Calculated properties

When orthorhombic Ag₂B (Pnnm) is calculated with PBEsol (remark: doubtful: it relaxed to a cell whose proportions differ from the given one's by over 8%), the electronic DOS in a window of about ±0.2 eV centered on the Fermi energy is 0.422 states/eV per atom, the direction-averaged Drude plasma frequency is 7.285 eV and the direction-averaged ρλ is 8.043 10⁻¹⁶ Ω m².
We ran r2SCAN on triclinic Nb₂CuS₅O (P1) and found that its electronic DOS in a window of about ±0.2 eV centered on the Fermi energy is 0.266 states/eV per atom.
We ran PBEsol on tetragonal Al₃CuNiRu (P4mm) and found that its ΔE_f is -0.55 eV atom⁻¹.
We ran r2SCAN on rhombohedral PbHgO₃ (R3c) and found that its V/N is 14.1 Å3/atom.
We ran r2SCAN on Ta2VCo3 (R-3m) and found that its ΔE_f is -0.18 eV atom⁻¹.
We ran HSE06 on monoclinic AuLaSO₂ (P2₁) ((001) biaxial strain, ε = -1.2%) and found that its calculated direct band gap is 2.588 eV, its energy relative to the unstrained structure is 1.769 meV/atom and its mean in-plane stress (negative in compression) is -1.177 GPa.
When Ca2SiTe4 (I-42m) is calculated with r2SCAN, the V/N is 42.2 Å3/atom.
We ran HSE06 on Nb10MnRe (I4/mmm) and found that its ΔE_f is 0.04 eV atom⁻¹.
We ran WC on zinc-blende InP (F-43m) (+1.6% uniaxial strain along [110]) and found that its calculated band gap is 0.36 eV. Measurements on unstrained InP (sphalerite, F-43m) find a band gap of 1.35 eV (at Γ).
When orthorhombic ZnRhRuZr (Pmmm) is calculated with PBEsol, the electronic DOS in a window of about ±0.2 eV centered on the Fermi energy is 0.583 states/eV per atom, the average band velocity magnitude at E_F is 3.864 10⁵ m/s, the Voigt–Reuss–Hill shear modulus is 77.19 GPa, the VRH Young's modulus is 205.0 GPa, the direction-averaged Drude plasma frequency is 4.669 eV and the direction-averaged ρλ is 11.56 10⁻¹⁶ Ω m².
When tetragonal InSc₂LaN (P4/mmm) is calculated with HSE06 (remark: doubtful: the cell and its end members may not have kept one structure), the mixing enthalpy with respect to Pm3̄m Sc₃InN and Pm3̄m La₃InN is 161.4 meV/atom.
We ran PBEsol on rhombohedral In₃ScO₆ (R3) (remark: without LO-TO splitting) and found that its highest optical phonon frequency at Γ is 604 cm⁻¹.
We ran HSEsol on Cu2InBSe4 (I-4) and found that its electron band mass is 0.14 m_0.
When tetragonal GaHf₄Si (I422) is calculated with BEEF-vdW, the electronic DOS in a window of about ±0.2 eV centered on the Fermi energy is 0.669 states/eV per atom.
When tetragonal GaInMnTe₄ (I4̄) (using the MgInGaTe₄ cell parameters) is calculated with LDA, the magnetization M is 0.71 μB per atom.
When tetragonal HfS (I4₁md) (using the TiS cell parameters) is calculated with BLYP (remark: without LO-TO splitting), the highest optical phonon frequency at Γ is 403 cm⁻¹.
We ran HSE06 on monoclinic ZrGe (P2₁/m) and found that its V/N is 18.6 Å3/atom.
We ran PBEsol on tetragonal Bi₂Pd₄Zr₃As₂ (I4̄2m) and found that its bulk modulus B is 110 GPa.
We ran r²SCAN+D3(BJ) on monoclinic Pd₃TeS₃Se₂ (Cm) (using the Pt₃TeS₃Se₂ cell parameters) and found that its minimum optical phonon frequency ω_min at the Γ point (imaginary modes negative) is 73.15 cm⁻¹.
When tetragonal PtVHf₂ (P4/mmm) is calculated with PBEsol, the V/N is 17.3 Å3/atom.
When MgZnSeTe (R3m) (-1.6% biaxial strain in the (0001) plane) is calculated with DSH, the calculated band gap is 2.84 eV.
We ran DD-RSH-CAM on Pb2CdO2Cl2 (C2/m) and found that its calculated band gap is 4.15 eV.
When trigonal GaSrSb (P3m1) is calculated with BEEF-vdW, the electron band mass is 0.32 m_0.
We ran MACE-MPA-0 (machine-learned potential) on rhombohedral PbZnF₆ (R3̄) (uniaxial strain ∥ [11̄00]: +2%) and found that its minimum optical phonon frequency ω_min at the Γ point (imaginary modes negative) is 96.97 cm⁻¹.